substitutional Si (Ni site) at the (101) twin boundary of NiSi in the MnP structure (1.98 solute atoms per nm²) was studied in PBEsol + Landauer transport (remark: the same calculation in r2SCAN missed its lab check on pure metals' clean boundaries; a lower structure may exist; may not be converged), where its specific resistance added to the clean boundary's equals -0.31 fΩ m², its specific resistance equals 1.30 fΩ m², its mean electron reflection probability equals 45.1 % and its Landauer conductance per area equals 0.3473 ×10¹⁵ S/m². Within r2SCAN + Landauer transport, the Σ5 (310)[001] symmetric tilt GB in CsCl-type NiAl with Ta on Al sites (1.29 solute atoms per nm²) (remark: this method missed its lab check on pure metals' clean boundaries; may not be converged) is found to have a specific resistance added to the clean boundary's of 0.236 fΩ m², a specific resistance of 0.810 fΩ m², a mean electron reflection probability of 44.8 % and a Landauer conductance per area of 0.5527 ×10¹⁵ S/m². Within PBEsol + Landauer transport, Mn solute at the Σ19(116)[1-10] symmetric tilt GB in bcc Mo (substituting for Mo, 1.63 solute atoms per nm²) (remark: the same calculation in r2SCAN missed its lab check on pure metals' clean boundaries; what a magnetic solute adds depends strongly on the functional; the functionals differ on the solute's moment; may not be converged; its magnetic state is unsure) is found to have a specific resistance added to the clean boundary's of -0.061 fΩ m², a specific resistance of 0.759 fΩ m², a mean electron reflection probability of 49.1 % and a Landauer conductance per area of 0.6469 ×10¹⁵ S/m². W at the (11-22)[1-100] symmetric tilt boundary in hexagonal close-packed Ru (substituting for Ru, 4.23 solute atoms per nm²) was studied in r2SCAN + Landauer transport (remark: this method missed its lab check on pure metals' clean boundaries; may not be converged), where its specific resistance added to the clean boundary's equals 0.136 fΩ m², its specific resistance equals 0.528 fΩ m², its mean electron reflection probability equals 47.0 % and its Landauer conductance per area equals 0.8901 ×10¹⁵ S/m². tantalum impurity at the Σ5 (310)[001] symmetric tilt boundary in fcc copper (substituting for Cu, 2.47 solute atoms per nm²) was studied in PBEsol + Landauer transport (remark: the same calculation in r2SCAN missed its lab check on pure metals' clean boundaries; may not be converged), where its specific resistance added to the clean boundary's equals 0.402 fΩ m², its specific resistance equals 0.553 fΩ m², its mean electron reflection probability equals 38.8 % and its Landauer conductance per area equals 0.7022 ×10¹⁵ S/m². Within PBEsol + Landauer transport, Zn substituting for Ti at the (011) twin boundary in C54 TiSi2 (3.53 solute atoms per nm², with a the shortest axis and c the longest) (remark: the same calculation in r2SCAN missed its lab check on pure metals' clean boundaries; may not be converged) is found to have a specific resistance added to the clean boundary's of 2.17 fΩ m², a specific resistance of 2.96 fΩ m², a mean electron reflection probability of 64.4 % and a Landauer conductance per area of 0.2177 ×10¹⁵ S/m². Within r2SCAN + Landauer transport, fcc Rh asymmetric Σ75 grain boundary (3 -4 0)/(2 -11 10) (52.2°) with interstitial O (site ranked 116 of 164 from the most stable by a learned potential, 0.92 solute atoms per nm²) (remark: this method missed its lab check on pure metals' clean boundaries) is found to have a specific resistance added to the clean boundary's of 0.038 fΩ m², a specific resistance of 0.452 fΩ m², a mean electron reflection probability (incident from the (3 -4 0) grain) of 51.5 %, a mean electron reflection probability (incident from the (2 -11 10) grain) of 51.0 % and a Landauer conductance per area of 1.135 ×10¹⁵ S/m². Ni at the Σ7(321)[-111] symmetric tilt GB in bcc W (substituting for W, 5.32 solute atoms per nm²) was studied in PBEsol + Landauer transport (remark: the same calculation in r2SCAN missed its lab check on pure metals' clean boundaries; the solute changed the boundary's structure; may not be converged), where its specific resistance added to the clean boundary's equals 0.29 fΩ m², its specific resistance equals 1.39 fΩ m², its mean electron reflection probability equals 55.9 % and its Landauer conductance per area equals 0.4026 ×10¹⁵ S/m². Cu at the Σ5 (210)[001] symmetric tilt grain boundary in fcc Ir (substituting for Ir, 3.03 solute atoms per nm²) was studied in r2SCAN + Landauer transport (remark: this method missed its lab check on pure metals' clean boundaries; may not be converged), where its specific resistance added to the clean boundary's equals 0.284 fΩ m², its specific resistance equals 0.739 fΩ m², its mean electron reflection probability equals 60.2 % and its Landauer conductance per area equals 0.8143 ×10¹⁵ S/m². Within LAK + Landauer transport, Co_Al substitution at the Σ5 (210)[001] STGB in Cu3Au-type Al3Sc (0.89 solute atoms per nm²) (remark: the same calculation in r2SCAN missed its lab check on pure metals' clean boundaries; may not be converged) is found to have a specific resistance added to the clean boundary's of 0.59 fΩ m², a specific resistance of 2.15 fΩ m², a mean electron reflection probability of 55.3 % and a Landauer conductance per area of 0.2568 ×10¹⁵ S/m². interstitial H at the Σ3 (112)[1-10] symmetric tilt grain boundary in fluorite CoSi2 (0.96 solute atoms per nm²) was studied in r2SCAN + Landauer transport (remark: this method missed its lab check on pure metals' clean boundaries; may not be converged), where its specific resistance added to the clean boundary's equals -0.1 fΩ m², its specific resistance equals 1.61 fΩ m², its mean electron reflection probability equals 56.6 % and its Landauer conductance per area equals 0.3522 ×10¹⁵ S/m².